PBEsol run on TiN in Fm-3m, adsorbed atomic Cu on the (100) surface, unreconstructed, with the step along [010], on the vicinal (501) surface with terraces 10.5 Å wide, one Cu per 8.4 Å of step, with Cu in the terrace's middle, bonded to 1 N of the terrace and 2 Ti of the terrace finished: height relative to the unrelaxed terrace = 1.93 Å, shortest copper-nitrogen distance = 2.00 Å